1. PdPt4La (P-6m2): SG4 (remark: without LO-TO splitting) highest phonon wavenumber at q = 0 (without LO–TO splitting) 235 1/cm
2. NiIrW2 (P4/mmm): PBEsol Debye temperature from elastic constants 394.5 K
3. TiCdCu2S4 (I-42m), -1% uniaxial deformation along [100]: r²SCAN50 calculated band gap Eg 4.58 eV
4. Bi3Rb3Te2SSe3 (Cm): r²SCAN+D3(BJ)-ATM (remark: doubtful: it includes the strain energy of another functional's geometry) formation energy from the elements -0.85 eV/atom
5. TaMo5 (Cmmm), at 15 GPa: r2SCAN cell volume per atom 15.2 Å3/atom
6. CoRuZrSc (P4mm), (100) in-plane biaxial strain of +1.2%: PBEsol DOS within ~0.2 eV of EF 0.427 states/eV per atom, average Fermi velocity 3.363 10⁵ m/s, total energy per atom referenced to zero strain 4.655 meV per atom, avg. in-plane stress (+ = tension) 3.833 GPa
7. Mo4SnGeC2 (P-6m2), on the lattice of Mo4AlGeC2: r2SCAN ρ(300 K) 44.2 μΩ·cm
8. spinel cadmium aluminate, sheared by +1.5% between the [110] and [001] axes: BEEF-vdW total energy per atom referenced to zero strain 0.782 meV per atom, shear stress 1.532 GPa